Computed values

Q: What does HISS give for an As dangling bond (backed by one As, one Ga and one In) with O in place of the As near the interface of Al2O3 on As-terminated In0.5Ga0.5As(001) (0.9 Å into the In0.5Ga0.5As from interface 1, the upper As-terminated (001) face of In0.5Ga0.5As against Al2O3) (remark: one site in one model; one charge is only metastable; the defect moves or rebonds away from this site; its depth differs with its charge; the same calculation in HSE06 missed its lab check)?
A: The ε(+2/+1) − E_VBM, In0.5Ga0.5As is -1.17 eV.